DFT (PBEsol) predicts that monoclinic SnZnAg2S3Se (Cm) has a Voigt–Reuss–Hill shear modulus of 17.99 GPa, a polycrystalline Young's modulus (Hill) of 49.26 GPa, a Poisson's ratio from the Hill-averaged bulk and shear moduli of 0.369, a polycrystalline longitudinal sound velocity of 4.092 km/s, a polycrystalline transverse sound velocity of 1.862 km/s and an elastic Debye temperature θD of 219.7 K.